Simulation summary

According to transition-state theory on r²SCAN+rVV10, the reaction Si-O + CH3OH → Si-OCH3 + H-O of one molecule with one Si-O bond in HfSiO4 in non-crystalline form (at a representative 1.66 Å Si–O bond, with the attacked Si coordinated by 4 O, and the leaving O by 1 Si and 2 Hf at 100° and 101° to that bond) (remark: not checked against measurements; a learned potential made the glass; other bonds change too; the highest of 2 saddles; includes the molecule's move from another atom, where it may react more easily; a higher saddle may lie on the way; no tunnelling or back reaction) has a log10 of the frequency factor in s⁻¹ at 25 °C, zero-point term included of 14.5, a log10 of the frequency factor in s⁻¹ at 400 °C, zero-point term included of 13.6 and a log10 of the frequency factor in s⁻¹ at 900 °C, zero-point term included of 13.3.
According to transition-state theory on r²SCAN+rVV10, the reaction Si-Si + H2 → Si-H + H-Si of one molecule with one Si-Si bond in amorphous SiOₓ with x = 1.5 (modelled as Si44O66) (at one 2.41 Å bond picked as typical, with the attacked Si bonded to 4 Si, and the leaving Si to 2 O and 2 Si at angles of 102°, 110° and 118° to the bond) (remark: not checked against measurements; the glass is a bond-switching model; other bonds change too; no tunnelling or back reaction) has a log10 of the frequency factor in s⁻¹ at 900 °C, zero-point term included of 9.3.
At the transition-state theory on r²SCAN+rVV10 level, the reaction W-O + H2 → W-H + H-O of one molecule with one W-O bond in WO3 in non-crystalline form (at one typical W–O bond of length 1.69 Å, with 5 O on the attacked W and 1 W on the leaving O) (remark: not checked against measurements; a learned potential made the glass; its cells are open ones, with large voids; reducing the cations instead may be far more favourable; the attacked bond doesn't fully break; no tunnelling or back reaction) shows a log10 of the frequency factor in s⁻¹ at 25 °C, zero-point term included of 11.0, a log10 of the frequency factor in s⁻¹ at 400 °C, zero-point term included of 10.8 and a log10 of the frequency factor in s⁻¹ at 900 °C, zero-point term included of 10.6.
According to transition-state theory on r²SCAN+rVV10, the reaction Si-CH3 + CH3OH → Si-OCH3 + CH4 of one molecule with one Si-CH3 bond in p-OSG (SiCOH) with 2 CH3 per 3 Si (cell composition Si27C18O45H54) (a single typical 1.84 Å bond between the attacked Si (bound to 3 O, 1 C) and the leaving C (bound to 3 H, 1 Si, angles to the bond 111°, 111°, 111°)) (remark: not checked against measurements; the glass is a bond-switching model; no tunnelling or back reaction) has a log10 of the frequency factor in s⁻¹ at 25 °C, zero-point term included of 13.5, a log10 rate coefficient (s⁻¹, molecule already at the bond, 400 °C) of -3.5, a log10 per-bond rate (s⁻¹, equilibrated with 1 bar of gas, 400 °C) of -7.6, a log10 of the frequency factor in s⁻¹ at 400 °C, zero-point term included of 12.4, a log10 rate coefficient (s⁻¹, molecule already at the bond, 900 °C) of 2.9 and a log10 per-bond rate (s⁻¹, equilibrated with 1 bar of gas, 900 °C) of -2.3.
At the transition-state theory on r²SCAN+rVV10 level, the reaction Ge-O + CH3OH → Ge-OCH3 + H-O of one molecule with one Ge-O bond in GeO2 in non-crystalline form (breaking one 1.75 Å bond, chosen for its low saddle-point energy, between an attacked Ge with 4 O ligands and a leaving O linking 2 Ge at an angle of 113°) (remark: not checked against measurements; a learned potential made the glass; the attacked bond doesn't fully break; no tunnelling or back reaction) shows a log10 of the frequency factor in s⁻¹ at 900 °C, zero-point term included of 13.5.
At the transition-state theory on r²SCAN+rVV10 level, the reaction Si-O + H2 → Si-H + H-O of one molecule with one Si-O bond in Hf2Si2O5N2 in non-crystalline form (attack on Si with 3 O and 1 N neighbours at one 1.64 Å bond chosen for a low-lying transition state, the departing O having 1 Si and 2 Hf neighbours at 90° and 138° to the bond) (remark: not checked against measurements; a learned potential made the glass; other bonds change too; the attacked bond doesn't fully break; no tunnelling or back reaction) shows a log10 of the frequency factor in s⁻¹ at 25 °C, zero-point term included of 12.2, a log10 of the frequency factor in s⁻¹ at 400 °C, zero-point term included of 11.6 and a log10 of the frequency factor in s⁻¹ at 900 °C, zero-point term included of 11.3.
At the transition-state theory on r²SCAN+rVV10 level, the reaction Si-O + CH3OH → Si-OCH3 + H-O of one molecule with one Si-O bond in amorphous SiOCN network in which 11% of the atoms are hydrogen (simulation cell Si40O40N18C10H14) (one bond chosen as representative, 1.64 Å long, coordination 2 O + 2 C at the attacked Si and 2 Si at the leaving O, angle at that O 120°) (remark: not checked against measurements; the glass is a bond-switching model; other bonds change too; the attacked bond doesn't fully break; no tunnelling or back reaction) shows a log10 of the frequency factor in s⁻¹ at 25 °C, zero-point term included of 10.5, a log10 rate coefficient (s⁻¹, molecule already at the bond, 400 °C) of -10.1, a log10 per-bond rate (s⁻¹, equilibrated with 1 bar of gas, 400 °C) of -12.2, a log10 of the frequency factor in s⁻¹ at 400 °C, zero-point term included of 10.3, a log10 rate coefficient (s⁻¹, molecule already at the bond, 900 °C) of -1.5 and a log10 per-bond rate (s⁻¹, equilibrated with 1 bar of gas, 900 °C) of -5.6.
According to transition-state theory on r²SCAN+rVV10, the reaction Zn-O + NH3 → Zn-NH2 + H-O of one molecule with one Zn-O bond in ZnSnO3 in non-crystalline form (at one 1.96 Å bond picked for a low product, with the attacked Zn bonded to 4 O, and the leaving O to 3 Zn and 1 Sn at angles of 98°, 109° and 148° to the bond) (remark: not checked against measurements; a learned potential made the glass; other bonds change too; includes the molecule's move from another atom, where it may react more easily; the attacked bond doesn't fully break; no tunnelling or back reaction) has a log10 of the frequency factor in s⁻¹ at 25 °C, zero-point term included of 14.4, a log10 of the frequency factor in s⁻¹ at 400 °C, zero-point term included of 13.4 and a log10 of the frequency factor in s⁻¹ at 900 °C, zero-point term included of 13.1.
According to transition-state theory on r²SCAN+rVV10, the reaction S-S + CH3OH → S-OCH3 + H-S of one molecule with one S-S bond in GeS2 in non-crystalline form (single S–S bond (2.06 Å) chosen for a low TS energy, attacked S with 1 S and 1 Ge neighbours, leaving S with 1 S and 1 Ge neighbours at an angle of 100° to the bond) (remark: not checked against measurements; a learned potential made the glass; other bonds change too; the highest of 2 saddles; a higher saddle may lie on the way; no tunnelling or back reaction) has a log10 of the frequency factor in s⁻¹ at 900 °C, zero-point term included of 11.1.
At the transition-state theory on r²SCAN+rVV10 level, the reaction P=O + HCl → P(Cl)-OH of one molecule with one P=O bond in PSG with a 1:8 P:Si atomic ratio (modeled as Si32P4O74) (one typical 1.45 Å bond, attacked P center with r_P–O = 1.45/1.57/1.57/1.58 Å, O of P=O coordinated by 1 P) (remark: not checked against measurements; the glass is a bond-switching model; no tunnelling or back reaction) shows a log10 of the frequency factor in s⁻¹ at 25 °C, zero-point term included of 11.7, a log10 rate coefficient (s⁻¹, molecule already at the bond, 400 °C) of 2.7, a log10 per-bond rate (s⁻¹, equilibrated with 1 bar of gas, 400 °C) of -3.1, a log10 of the frequency factor in s⁻¹ at 400 °C, zero-point term included of 12.4, a log10 rate coefficient (s⁻¹, molecule already at the bond, 900 °C) of 7.1 and a log10 per-bond rate (s⁻¹, equilibrated with 1 bar of gas, 900 °C) of 0.7.
According to transition-state theory on r²SCAN+rVV10, the reaction Si-CH3 + HBr → Si-Br + CH4 of one molecule with one Si-CH3 bond in methylated silica glass (SiCOH) with three Si atoms per methyl group (simulation cell Si30C10O55H30) (at one 1.84 Å Si–C linkage selected for a low-energy saddle point, target Si bonded to 3 O and 1 C, leaving C to 3 H and 1 Si, with Si–C–X angles of 111°, 111° and 111°) (remark: not checked against measurements; the glass is a bond-switching model; no tunnelling or back reaction) has a log10 of the frequency factor in s⁻¹ at 900 °C, zero-point term included of 12.6.
At the transition-state theory on r²SCAN+rVV10 level, the reaction Si-O + H2 → Si-H + H-O of one molecule with one Si-O bond in amorphous Si4O5N2 (at one 1.65 Å bond picked for a low transition state and for a low product, with the attacked Si bonded to 2 O and 2 N, and the leaving O to 2 Si at an angle of 91° to the bond) (remark: not checked against measurements; a learned potential made the glass; other bonds change too; no tunnelling or back reaction) shows a log10 of the frequency factor in s⁻¹ at 25 °C, zero-point term included of 12.7, a log10 rate coefficient (s⁻¹, molecule already at the bond, 400 °C) of 6.3, a log10 per-bond rate (s⁻¹, equilibrated with 1 bar of gas, 400 °C) of -4.2, a log10 of the frequency factor in s⁻¹ at 400 °C, zero-point term included of 12.4, a log10 rate coefficient (s⁻¹, molecule already at the bond, 900 °C) of 8.7 and a log10 per-bond rate (s⁻¹, equilibrated with 1 bar of gas, 900 °C) of 0.3.
According to transition-state theory on r²SCAN+rVV10, the reaction Si-C + H2S → Si-SH + H-C of one molecule with one Si-C bond in carbon-bridged OSG (SiCOH) with bridging CH2:O = 1:3 (model Si32C16O48H32) (single site chosen for a low-energy product: bond length 1.9 Å, Si under attack with 1 O and 3 C neighbors, departing C with 2 H and 2 Si neighbors and angles to the bond of 108°, 109° and 117°) (remark: not checked against measurements; the glass is a bond-switching model; no tunnelling or back reaction) has a log10 of the frequency factor in s⁻¹ at 25 °C, zero-point term included of 14.5, a log10 rate coefficient (s⁻¹, molecule already at the bond, 400 °C) of -6.3, a log10 per-bond rate (s⁻¹, equilibrated with 1 bar of gas, 400 °C) of -13.8, a log10 of the frequency factor in s⁻¹ at 400 °C, zero-point term included of 13.6, a log10 rate coefficient (s⁻¹, molecule already at the bond, 900 °C) of 2.0 and a log10 per-bond rate (s⁻¹, equilibrated with 1 bar of gas, 900 °C) of -5.4.
At the transition-state theory on r²SCAN+rVV10 level, the reaction C=C + NH3 → C(NH2)-CH of one molecule with one C=C bond in hydrogenated a-C containing 36 atom % H (C96H54 supercell) (for one 1.32 Å C=C bond taken as typical, the attacked C having 3 C neighbours and the other double-bonded C having 3 C neighbours at 116°, 126° to the bond axis) (remark: not checked against measurements; the glass is a bond-switching model; no tunnelling or back reaction) shows a log10 of the frequency factor in s⁻¹ at 25 °C, zero-point term included of 12.7, a log10 rate coefficient (s⁻¹, molecule already at the bond, 400 °C) of -14.9, a log10 per-bond rate (s⁻¹, equilibrated with 1 bar of gas, 400 °C) of -18.1, a log10 of the frequency factor in s⁻¹ at 400 °C, zero-point term included of 11.7, a log10 rate coefficient (s⁻¹, molecule already at the bond, 900 °C) of -3.9 and a log10 per-bond rate (s⁻¹, equilibrated with 1 bar of gas, 900 °C) of -8.1.
At the transition-state theory on r²SCAN+rVV10 level, the reaction Si-Si + NH3 → Si-NH2 + H-Si of one molecule with one Si-Si bond in SiOₓ glass (x = 1.75, simulated as Si40O70) (local geometry of one site picked for a low-lying saddle point: 2.37 Å bond from the attacked Si (bound to 3 O, 1 Si) to the leaving Si (bound to 3 O, 1 Si, angles to the bond 107°, 110° and 112°)) (remark: not checked against measurements; the glass is a bond-switching model; no tunnelling or back reaction) shows a log10 of the frequency factor in s⁻¹ at 25 °C, zero-point term included of 13.8, a log10 rate coefficient (s⁻¹, molecule already at the bond, 400 °C) of -2.0, a log10 per-bond rate (s⁻¹, equilibrated with 1 bar of gas, 400 °C) of -5.1, a log10 of the frequency factor in s⁻¹ at 400 °C, zero-point term included of 13.0, a log10 rate coefficient (s⁻¹, molecule already at the bond, 900 °C) of 4.1 and a log10 per-bond rate (s⁻¹, equilibrated with 1 bar of gas, 900 °C) of -0.6.
At the transition-state theory on r²SCAN+rVV10 level, the reaction Al-O + H2O → Al-OH + H-O of one molecule with one Al-O bond in amorphous LaAlO3 (at one 1.71 Å bond picked for a low transition state, with the attacked Al bonded to 4 O, and the leaving O to 1 Al and 2 La at angles of 128° and 130° to the bond) (remark: not checked against measurements; a learned potential made the glass; other bonds change too; includes the molecule's move from another atom, where it may react more easily; rough, as the saddle's unstable mode wasn't resolved; the attacked bond doesn't fully break; no tunnelling or back reaction) shows a log10 of the frequency factor in s⁻¹ at 25 °C, zero-point term included of 13.2, a log10 of the frequency factor in s⁻¹ at 400 °C, zero-point term included of 13.0 and a log10 of the frequency factor in s⁻¹ at 900 °C, zero-point term included of 12.9.
According to transition-state theory on r²SCAN+rVV10, the reaction Si-O + CH3OH → Si-OCH3 + H-O of one molecule with one Si-O bond in organosilicate glass (SiCOH) with one methyl group to each Si (modelled as Si22C22O33H66) (at one 1.63 Å bond picked as typical, with the attacked Si bonded to 3 O and 1 C, and the leaving O to 2 Si at an angle of 130° to the bond) (remark: not checked against measurements; the glass is a bond-switching model; no tunnelling or back reaction) has a log10 of the frequency factor in s⁻¹ at 900 °C, zero-point term included of 12.5.
According to transition-state theory on r²SCAN+rVV10, the reaction Ge-Se + H2 → Ge-H + H-Se of one molecule with one Ge-Se bond in GeSe in non-crystalline form (for cleavage of one representative 2.38 Å bond between the attacked Ge, bound to 2 Se and 2 Ge, and the leaving Se, bridging 2 Ge at 105°) (remark: not checked against measurements; a learned potential made the glass; other bonds change too; rough, as the saddle's unstable mode wasn't resolved; no tunnelling or back reaction) has a log10 of the frequency factor in s⁻¹ at 900 °C, zero-point term included of 12.2.
According to transition-state theory on r²SCAN+rVV10, the reaction Si-O + H2 → Si-H + H-O of one molecule with one Si-O bond in SiO2 (amorphous, low density) (for one representative 1.61 Å Si–O bond, attacked Si coordinated by 4 O, leaving O by 2 Si, Si–O–Si angle 125°) (remark: not checked against measurements; the glass is a bond-switching model; leaves out any barrier to the bond's final parting; no tunnelling or back reaction) has a log10 of the frequency factor in s⁻¹ at 900 °C, zero-point term included of 11.0.
According to transition-state theory on r²SCAN+rVV10, the reaction Si-O + NH3 → Si-NH2 + H-O of one molecule with one Si-O bond in Zn2SiO4 in non-crystalline form (for one 1.6 Å Si–O bond chosen for a low-energy transition state, attacked Si bonded to 4 O, leaving O bonded to 1 Si and 1 Zn with a bond angle of 109°) (remark: not checked against measurements; a learned potential made the glass; other bonds change too; includes the molecule's move from another atom, where it may react more easily; leaves out any barrier to the bond's final parting; no tunnelling or back reaction) has a log10 of the frequency factor in s⁻¹ at 25 °C, zero-point term included of 14.0, a log10 of the frequency factor in s⁻¹ at 400 °C, zero-point term included of 13.4 and a log10 of the frequency factor in s⁻¹ at 900 °C, zero-point term included of 13.3.
At the transition-state theory on r²SCAN+rVV10 level, the reaction Si-C + CH3OH → Si-OCH3 + H-C of one molecule with one Si-C bond in H-free a-SiO_xC_y with 9 at.% C (cell composition Si42C10O64) (attack at Si with 2 O and 2 C nearest neighbors, breaking a typical 1.93 Å bond to C, which has 4 Si neighbors and bond angles of 109°, 113° and 117° with that bond) (remark: not checked against measurements; the glass is a bond-switching model; other bonds change too; includes the molecule's move from another atom, where it may react more easily; no tunnelling or back reaction) shows a log10 of the frequency factor in s⁻¹ at 25 °C, zero-point term included of 14.4, a log10 rate coefficient (s⁻¹, molecule already at the bond, 400 °C) of -16.9, a log10 of the frequency factor in s⁻¹ at 400 °C, zero-point term included of 13.2, a log10 rate coefficient (s⁻¹, molecule already at the bond, 900 °C) of -4.5 and a log10 of the frequency factor in s⁻¹ at 900 °C, zero-point term included of 12.8.
At the transition-state theory on r²SCAN+rVV10 level, the reaction Se-Se + CH3OH → Se-OCH3 + H-Se of one molecule with one Se-Se bond in amorphous GeSe2 (at one 2.31 Å bond picked for a low product, with the attacked Se bonded to 1 Se and 1 Ge, and the leaving Se to 1 Se and 1 Ge at an angle of 108° to the bond) (remark: not checked against measurements; a learned potential made the glass; the highest of 2 saddles; no tunnelling or back reaction) shows a log10 of the frequency factor in s⁻¹ at 900 °C, zero-point term included of 12.4.
At the transition-state theory on r²SCAN+rVV10 level, the reaction Si-O + H2 → Si-H + H-O of one molecule with one Si-O bond in Al2SiO5 in non-crystalline form (for one representative 1.61 Å Si–O bond, attacked Si coordinated by 4 O, leaving O by 2 Si, Si–O–Si angle 144°) (remark: not checked against measurements; a learned potential made the glass; other bonds change too; no tunnelling or back reaction) shows a log10 of the frequency factor in s⁻¹ at 25 °C, zero-point term included of 11.7, a log10 of the frequency factor in s⁻¹ at 400 °C, zero-point term included of 11.6 and a log10 of the frequency factor in s⁻¹ at 900 °C, zero-point term included of 11.5.
At the transition-state theory on r²SCAN+rVV10 level, the reaction Si-H + H2 → Si-H + H2 of one molecule with one Si-H bond in non-crystalline SiCN hydrogenated to 21 at.% H (cell formula Si46N32C26H28) (attack at Si bearing 1 H, 2 N and 1 C, leaving H attached to 1 Si, at one 1.47 Å bond selected for a low-energy TS) (remark: not checked against measurements; the glass is a bond-switching model; the highest of 2 saddles; the H passes by way of another atom; no tunnelling or back reaction) shows a log10 of the frequency factor in s⁻¹ at 25 °C, zero-point term included of 13.9, a log10 of the frequency factor in s⁻¹ at 400 °C, zero-point term included of 13.1 and a log10 of the frequency factor in s⁻¹ at 900 °C, zero-point term included of 12.8.